Formula & Space group & Case & Method & Remark & Average volume per atom [Å³ per atom] \\
\hline
magnesium selenate & Cmcm & - & DFT-PBE & - & 13 \\
MgLiSn & F-43m & +1% uniaxial strain along [111] & DFT (LDA) & - & 21 \\
ZrTiSi2 & Pmn21 & - & DFT-PBE & - & 16 \\
Ta5NbRu6 & C2/m & - & DFT-r2SCAN & - & 16 \\
HfSnGe4Si2O16 & Cm & -2% biaxial strain in the (100) plane & DFT-PBEsol & - & 9 \\
MgCdZnO3 & Cm & - & MACE-MPA-0 (machine-learned potential) & - & 14 \\
TiTaCo3Al3 & Pmm2 & at 4.5 GPa & EAM (force field) & doubtful: it relaxed to a cell whose proportions differ from the given one's by over 8% & 14 \\
Sn3S4Se2 & Cm & -1.5% biaxial strain in the (001) plane & PET-OMAD-S+D3(BJ) (machine-learned potential) & - & 22 \\
SrPbHfTiO6 & I-4 & +2% biaxial strain in the (100) plane & DFT-PBEsol & - & 13 \\
Ga3N2Sb & P3m1 & - & DFT-PBEsol & - & 16 \\
CGeSi & P3m1 & - & MACE-MPA-0 (machine-learned potential) & - & 14 \\
Cs2HfCl3I3 & R3m & - & SevenNet-l3i5+D3(BJ) (machine-learned potential) & - & 39 \\
Pb2BiNbO6 & P4/mmm & - & DFT-PBEsol & - & 15 \\
SiSn & Imm2 & +2.4% biaxial strain in the (001) plane & PW91 & - & 29 \\
MgPbTi2O6 & I4mm & - & DFT-PBE & - & 14 \\
InGaTe2 & P-6m2 & - & PET-OMAD-S+D3(BJ) (machine-learned potential) & - & 30 \\